Compound, Symmetry, System, Functional, Remark, Result
ordered Sn0.5Si0.5O2, Pmn2_1, "+1% biaxial strain in the (001) plane, other dimensions held", PET-OMat-S (machine-learned potential), -, "energy relative to the unstrained cell 3.172 meV/atom; mean in-plane stress, positive in tension 4.850 GPa"
ordered Cd0.25Mg0.5Zn0.25S0.75Se0.25, Cm, "+2.4% biaxial strain in the (001) plane, other dimensions held", SevenNet-0+D3(BJ) (machine-learned potential), -, "energy relative to the unstrained cell 9.878 meV/atom; mean in-plane stress, positive in tension 2.719 GPa"
strontium hafnium titanium oxide (Sr3HfTi2O9), P4/mmm, -0.5% biaxial strain in the (100) plane, SevenNet-0 (machine-learned potential), -, "energy relative to the unstrained cell 0.715 meV/atom; mean in-plane stress, positive in tension -1.788 GPa"
WO3, Pm-3m, +0.8% biaxial strain in the (111) plane, PBE, -, "energy relative to the unstrained cell 1.504 meV/atom; mean in-plane stress, positive in tension 2.331 GPa"
ordered In0.25Ga0.75P0.25As0.75, Pm, "-2.25% uniaxial strain along [010], other dimensions held", PBEsol, -, "energy relative to the unstrained cell 5.037 meV/atom; uniaxial stress, positive in tension -3.011 GPa"
lead cadmium iodide (PbCdI4), P3m1, "+3.6% biaxial strain in the (0001) plane, other dimensions held", PET-OMAD-S+D3(BJ) (machine-learned potential), -, "energy relative to the unstrained cell 12.39 meV/atom; mean in-plane stress, positive in tension 1.463 GPa"
lithiophilite (lithium manganese phosphate), -, +1.5% uniaxial strain along [001], PET-OMat-S (machine-learned potential), not the ground state, "energy relative to the unstrained cell 1.057 meV/atom; uniaxial stress, positive in tension 2.007 GPa"
ordered Mg0.375Zn0.625O, Pm, +0.75% shear strain between [001] and [010], rigid-ion Morse (force field), -, energy relative to the unstrained cell 0.077 meV/atom; shear stress 0.280 GPa
cadmium metastannate, C2/m, +2% biaxial strain in the (010) plane, PBEsol, -, "energy relative to the unstrained cell 6.321 meV/atom; mean in-plane stress, positive in tension 3.849 GPa"
lithium niobate-type FeTiO3, -, +1.5% biaxial strain in the (0001) plane, PET-OMat-S (machine-learned potential), -, "energy relative to the unstrained cell 4.362 meV/atom; mean in-plane stress, positive in tension 4.360 GPa"
TiPBr, P-6m2, "+1.5% biaxial strain in the (0001) plane, other dimensions held", r2SCAN+rVV10, -, "energy relative to the unstrained cell 4.554 meV/atom; mean in-plane stress, positive in tension 2.258 GPa"
MoFeNi2 intermetallic, Pmmm, "+3% biaxial strain in the (001) plane, other dimensions held", PBEsol, doubtful, energy relative to the unstrained cell 33.41 meV/atom
potassium perruthenate, I4_1/a, +1.5% biaxial strain in the (110) plane, SevenNet-0 (machine-learned potential), -, "energy relative to the unstrained cell 0.717 meV/atom; mean in-plane stress, positive in tension 0.408 GPa"
SnHfS2Se2, -, "two-dimensional crystal, -1% uniaxial strain in its plane, at right angles to a shortest lattice vector", PBE, -, "energy relative to the unstrained cell 0.679 meV/atom; uniaxial stress, positive in tension -0.534 N/m"
zinc-blende BeS, F-43m, +0.75% uniaxial strain along [001], r2SCAN, -, "energy relative to the unstrained cell 0.299 meV/atom; uniaxial stress, positive in tension 0.961 GPa"
zircon (ZrSiO4), -, -4.5% uniaxial strain along [110], r2SCAN, -, "energy relative to the unstrained cell 11.09 meV/atom; uniaxial stress, positive in tension -7.082 GPa"
InAlN2, P3m1, +2% biaxial strain in the (0001) plane, PBE+D3(BJ), -, "energy relative to the unstrained cell 9.674 meV/atom; mean in-plane stress, positive in tension 5.791 GPa"
delta-MoN, P63mc, +1.5% biaxial strain in the (0001) plane, PET-OMAD-S (machine-learned potential), -, "energy relative to the unstrained cell 7.104 meV/atom; mean in-plane stress, positive in tension 7.523 GPa"
Sn2Si4C5Ge, P3m1, "+3.6% biaxial strain in the (10-10) plane, other dimensions held", SevenNet-0 (machine-learned potential), -, "energy relative to the unstrained cell 35.91 meV/atom; mean in-plane stress, positive in tension 10.34 GPa"
nickel disilicide, I4/mcm, +1.6% biaxial strain in the (001) plane, MACE-MPA-0 (machine-learned potential), -, "energy relative to the unstrained cell 7.648 meV/atom; mean in-plane stress, positive in tension 5.988 GPa"
Mg3CdZn2O6, Cm, +1% biaxial strain in the (001) plane, PBEsol, -, "energy relative to the unstrained cell 0.996 meV/atom; mean in-plane stress, positive in tension 1.306 GPa"
HfZrO4, P-4m2, +1.5% biaxial strain in the (100) plane, r2SCAN, -, "energy relative to the unstrained cell 4.280 meV/atom; mean in-plane stress, positive in tension 3.918 GPa"
ordered GeS1.75Se0.25, P3m1, +2% biaxial strain in the (0001) plane, PBE+D3, -, "energy relative to the unstrained cell 7.523 meV/atom; mean in-plane stress, positive in tension 2.974 GPa"
cadmium aluminum hafnium oxide (CdAl2HfO6), P-3m1, "+3% biaxial strain in the (0001) plane, other dimensions held", LDA, -, "energy relative to the unstrained cell 22.62 meV/atom; mean in-plane stress, positive in tension 10.60 GPa"
tetragonal silicon disulfide, -, "+1.6% biaxial strain in the (001) plane, other dimensions held", WC, -, "energy relative to the unstrained cell 0.987 meV/atom; mean in-plane stress, positive in tension 0.748 GPa"
ordered Mg0.5Zn0.5O, P-4m2, +1.2% biaxial strain in the (100) plane, rigid-ion Morse (force field), -, "energy relative to the unstrained cell 2.207 meV/atom; mean in-plane stress, positive in tension 2.499 GPa"
gallium aluminum arsenide (Ga4Al3As7), Cm, +1.2% biaxial strain in the (100) plane, MACE-MPA-0 (machine-learned potential), -, "energy relative to the unstrained cell 3.029 meV/atom; mean in-plane stress, positive in tension 1.685 GPa"
Ga3PAs2, Pmm2, "+3% biaxial strain in the (100) plane, other dimensions held", GFN1-xTB (tight binding), -, "energy relative to the unstrained cell 17.76 meV/atom; mean in-plane stress, positive in tension 3.774 GPa"
tantalum tungsten carbide (TaWC2), P4/mmm, +1.5% biaxial strain in the (001) plane, PET-OMAD-S (machine-learned potential), -, "energy relative to the unstrained cell 10.55 meV/atom; mean in-plane stress, positive in tension 10.33 GPa"
GeSi4C5, I-4m2, -1.2% uniaxial strain along [110], PET-OMat-S+D3(BJ) (machine-learned potential), -, "energy relative to the unstrained cell 1.387 meV/atom; uniaxial stress, positive in tension -3.564 GPa"
VSeTe, -, "two-dimensional crystal, +0.5% biaxial strain in its plane", SevenNet-l3i5 (machine-learned potential), -, "energy relative to the unstrained cell 0.475 meV/atom; mean in-plane stress, positive in tension 0.434 N/m"
manganese tin carbide (Mn3SnC), Pm-3m, "+2% biaxial strain in the (001) plane, other dimensions held", PET-OMat-S (machine-learned potential), -, "energy relative to the unstrained cell 7.245 meV/atom; mean in-plane stress, positive in tension 3.991 GPa"